crystal  symmetry  method  remark  result
Ti3Co2Cu  No. 123  DFT-r2SCAN  -  volume 14 Å³/atom
Fe2RhIr3  No. 63  DFT-r2SCAN  -  Fe 3d PDOS at E_F (states/eV/Fe atom) 0.58; Rh 4d PDOS at E_F (states/eV/Rh atom) 0.60; Ir 5d PDOS at E_F (states/eV/Ir atom) 0.43
V6WAl2  P-31m  DFT-r2SCAN  -  unscreened plasma frequency 2.58 eV; square root of the mean-square Fermi velocity 1.83 ×10⁵ m/s; product of electrical resistivity ρ and carrier mean free path λ 14.7 ×10⁻¹⁶ Ω m²; minimum plasma frequency 2.27 eV; maximum Drude plasma frequency 3.11 eV; resistivity × MFP along the best axis 10.7 ×10⁻¹⁶ Ω m²
GdBe2B4O8(BO3)  No. 33  DFT-r2SCAN  -  shortest B–O distance 1.35 Å; shortest Be–O distance 1.60 Å; shortest Gd–O distance 2.32 Å
ScAu6In  No. 12  DFT-r2SCAN  -  interband ε_2 at 3 eV 13; interband ε_2 at 5 eV 5.9
CsNa2Cl3  No. 71  r2SCAN+rVV10  -  principal component of the electric field gradient at the cesium site 2.67 ×10²¹ V/m²; EFG asymmetry (Cs) 0.16; size of the Cs NMR quadrupolar coupling C_Q 0.222 MHz; highest-frequency Cs NQR line 0.047 MHz; principal component of the electric field gradient at the sodium site 0.37 ×10²¹ V/m²; EFG asymmetry (Na) 0.32
Ba3SbBO3  No. 194  DFT-HSE06  -  theoretical E_g (direct) 2.43 eV; theoretical energy gap including spin-orbit interaction 2.29 eV; theoretical minimum vertical band gap in the presence of SOC 2.34 eV
Pt8In2Sb  No. 123  DFT-r2SCAN  -  resistivity–mean free path product along the worst axis 24.5 ×10⁻¹⁶ Ω m²
Y4Cu3Ga  R-3m  DFT-r2SCAN  -  mean atoms-in-molecules (AIM) charge on Y 1.51 e; mean atoms-in-molecules (AIM) charge on Cu -1.47 e; mean atoms-in-molecules (AIM) charge on Ga -1.65 e
MgNiAu2  P4/mmm  DFT-r2SCAN  -  size of the Ni NMR quadrupolar coupling C_Q 6.56 MHz; highest-frequency Ni NQR line 3.28 MHz
LaPt  Cmcm  DFT-r2SCAN  -  La 5d PDOS at E_F (states/eV/La atom) 0.92; La 4f PDOS at E_F (states/eV/La atom) 0.093; Pt 5d PDOS at E_F (states/eV/Pt atom) 0.12
NdNi2Bi2  No. 129  DFT-r2SCAN  -  bandwidth of hyperbolic dispersion 0.00 eV; interband ε_2 averaged over 800–2500 nm 35
BOS  No. 1  r2SCAN+rVV10  -  m_e* 0.39 m₀
RbCO3  No. 15  DFT-r2SCAN  -  bulk modulus B 27 GPa
Zr6MoIn5  No. 10  DFT-r2SCAN  -  unscreened free-electron (Drude) plasma energy 2.53 eV; minimum unscreened ħω_p over polarizations 2.43 eV; lowest plasmon frequency 14.53 eV; percentage of solar radiation absorbed by an opaque slab 44 %; daylight transmittance of a 10 nm film 20 %; bandwidth of hyperbolic dispersion 0.00 eV
YMg3Pd  P21/m  DFT-r2SCAN  metallic, and in good metals electrons carry most of the heat  Pugh's ratio B/G 2.56; v_l 4.54 km/s; shear sound velocity 2.30 km/s; v_m 2.58 km/s; Debye temperature 273 K; minimum lattice thermal conductivity 0.64 W/m·K